Computed values

According to PBE+D3(BJ), a sheet of Bi2Te3 has a formation energy per atom of -0.14 eV atom⁻¹.
At the PBE level, Mn₂FeCo intermetallic (No. 25) (remark: doubtful) shows a formation energy per atom of 0.02 eV atom⁻¹.
According to r2SCAN, ZrSiC₂ (No. 186) has a formation energy per atom of -0.10 eV atom⁻¹.
According to r²SCAN+D3(BJ), Al2PSb (R3m) (remark: doubtful: it includes the strain energy of another functional's geometry) has a formation energy per atom of -0.38 eV atom⁻¹.